Q³ α-cristobalite SiO2(101) surface (4.9 SiOH nm⁻²), band of the O-H stretch of hydrogen-bonded OH bonded to Si (one mode per cell) at the reacting site before the step O-MoOCl3* + H2O → O-MoOCl2(OH)* + HCl (earlier: MoOCl4 binds at O-H and loses Cl as HCl), 1.6 nm² supercell by rev-vdW-DF2 (remark: not checked against measurements) -> infrared intensity per cell for polarization perpendicular to the surface 130 km/mol